DFT results

Calculations on Sn$_{4}$Se$_{7}$S [P1] with PBEsol yield a mean distance from Se to its 2 nearest neighbours of 2.550 Å.
With PBE, we obtain for a (0001) film of ScHf3 (about 10 Å thick) a lattice constant a of 6.447 Å, a mean distance to the nearest neighbour of 2.998 Å and a height between the outermost atoms of 7.715 Å.
With PBE, we obtain for a (11$\bar{2}$0) slab of Zn$_{5}$SSe$_{4}$ [R3m] (d$_{slab}$ = 4.0 Å) an ionization energy of 5.89 eV.
With PBE, we obtain for Ga$_{5}$AlN$_{6}$ [Cm] a volume of 11.7 Å³/atom.
As measured, SiC (P63mc) has a band gap of 3.26 eV (4H, below 5 K). With PBE, we obtain for 4H-silicon carbide a computed band gap of 2.22 eV.
In experiments on HfO2 (phase not stated), the electron affinity is 2.5 eV. With LDA, we obtain for a (010) slab of hafnium oxide [Pca2$_{1}$] (d$_{slab}$ = 10.1 Å) an electron affinity of 4.01 eV.
Calculations on a sheet of BN [P-6m2] (2 layers) with rev-vdW-DF2 (remark: doubtful) yield an ionization energy of 6.04 eV.
Calculations on SnCSi$_{22}$ [Amm2] with PBEsol yield a volume of 19.5 Å³/atom.
With LDA, we obtain for a (11$\bar{2}$0) slab of InGaPSb [P3m1] (d$_{slab}$ = 6.3 Å) (remark: doubtful: it includes the strain energy of another functional's geometry) a surface energy of 0.63 J/m2.
Calculations on a neutral Al vacancy ($\mathrm{V_{Al}}$) in TiNbAlC [P$\bar{3}$m1] (32-atom simulation cell) with PBE yield a density of states within about 0.4 eV of the Fermi level of 0.472 states/eV per atom.
Calculations on a (11$\bar{2}$0) slab of Mg$_{3}$ZnSe$_{4}$ [R$\bar{3}$m] (d$_{slab}$ = 7.6 Å) with PBEsol yield a mean distance to the nearest neighbour of 2.513 Å, a distance between the film's outermost nuclei of 6.434 Å and a shortest distance between two atoms of 2.386 Å.
With EAM (force field), we obtain for FeCoPtNi$_{9}$ [P3m1] a shear modulus (Hill average) of 75.22 GPa, a Young's modulus (Hill average) of 199.0 GPa, a highest zone-centre vibration of the computed cell of 315.6 cm⁻¹, an energy of mixing from Fe2PtNi9 and Co2PtNi9 in the P-3m1 structure of -1.635 meV/atom, a Poisson's ratio (Hill average) of 0.323 and a longitudinal speed of sound in a polycrystal of 5.238 km/s.
In the lab, SnO2 (P42/mnm) shows an electron affinity of 4.9 eV. With PBE, we obtain for the (100) surface of rutile SnO2 [P42/mnm] (7.3 Å film) an electron affinity of 6.43 eV.
Calculations on PtCoO$_{2}$ [R$\bar{3}$m] with PBEsol yield a density of states within about 0.4 eV of the Fermi level of 0.256 states/eV per atom.
With PBEsol, we obtain for Cs$_{2}$PbGeI$_{4}$Br$_{2}$ [I4/mmm] a formation energy of -1.17 eV/atom.
With Stillinger-Weber (force field), we obtain for Cd3ZnS4 [Pmm2] a bulk modulus of 63 GPa.
With EAM (force field), we obtain for a (010) slab of Fe$_{3}$CoPdNi [Cm] (d$_{slab}$ = 5.4 Å) a surface energy of 1.72 J/m2.
With PBE, we obtain for the (11-20) surface of WAlN2 [P3m1] (6.0 Å film) a mean distance to the nearest neighbour of 1.883 Å, a distance between the film's outermost nuclei of 4.655 Å and a shortest distance between two atoms of 1.818 Å.
Calculations on a neutral S vacancy ($\mathrm{V_{S}}$) (site 1 of 3) in a sheet of W$_{4}$SeS$_{7}$ (36-atom simulation cell) with PBE (remark: doubtful) yield an ionization energy of 5.56 eV.
Calculations on a (11$\bar{2}$0) slab of In$_{3}$Al$_{2}$P$_{5}$ [R3m] (d$_{slab}$ = 6.1 Å) with PBE yield an ionization energy of 5.45 eV.
In experiments on CoSi2 (Fm-3m), the work function is 4.4 eV (approximate mid-value of reported values). Calculations on a (111) slab of CaF2-type cobalt disilicide (d$_{slab}$ = 15.3 Å) with PBE yield a work function of 5.08 eV.
Calculations on GeSb$_{2}$SeTe$_{3}$ [R3m] with SCAN (remark: doubtful: the gap is so narrow that the bands may be inverted) yield a mean electron effective mass of 0.12 m_e.
With PBEsol, we obtain for a (11$\bar{2}$0) slab of copper chromium diselenide [R3m] (d$_{slab}$ = 7.4 Å) a work function of 4.80 eV.
Calculations on a film with its surfaces parallel to the (001) planes of tantalum (roughly 10 angstroms thick) with PBE yield a lattice constant a of 3.319 Å, a mean distance to the nearest neighbour of 2.796 Å and a height between the outermost atoms of 7.932 Å.
With r²SCAN, we obtain for Co substituting for Ni in PdNi [P-6m2] (1 in 18) (remark: doubtful: it includes the strain energy of another functional's geometry) a substitution energy of -0.30 eV.
With GFN1-xTB (tight binding), we obtain for GaAlAsP [I212121] a shear modulus (Hill average) of 33.93 GPa, a Young's modulus (Hill average) of 86.80 GPa, an energy of mixing from GaAlAs2 and GaAlP2 in the P-4m2 structure of -26.94 meV/atom, a Poisson's ratio (Hill average) of 0.279, a Vickers hardness (empirical estimate) of 5.124 GPa and a longitudinal speed of sound in a polycrystal of 5.405 km/s.
Calculations on a (100) slab of Ba$_{2}$CdAs$_{2}$ [Cmc2$_{1}$] (d$_{slab}$ = 6.8 Å) with PBEsol yield a surface energy of 0.84 J/m2.
With PBEsol, we obtain for Si$_{4}$C$_{3}$Ge [Pm] a density of states within about 0.4 eV of the Fermi level of 0.130 states/eV per atom.
With RPBE, we obtain for a (110) slab of zircon-type scandium phosphate [I4$_{1}$/amd] (d$_{slab}$ = 4.7 Å) an electron affinity of 3.49 eV.
With MACE-MPA-0 (machine-learned potential), we obtain for YSc$_{2}$In$_{2}$N$_{5}$ [Imm2] a shear modulus (Hill average) of 104.1 GPa, a Young's modulus (Hill average) of 257.2 GPa, a highest zone-centre vibration of the computed cell of 557.9 cm⁻¹, an energy of mixing from Sc3In2N5 and Y3In2N5 in the Immm structure of 13.82 meV/atom, a Poisson's ratio (Hill average) of 0.235 and a longitudinal speed of sound in a polycrystal of 6.953 km/s.
With WC, we obtain for SnPb$_{3}$Se$_{4}$ [Pm$\bar{3}$m] (remark: doubtful: it includes the strain energy of another functional's geometry) an energy of mixing from PbSe and SnSe in the Fm-3m structure of 5.396 meV/atom.
Calculations on an atomically thin sheet of lead selenide [Cmcm] (1L) with rev-vdW-DF2 yield a formation energy of -0.40 eV/atom.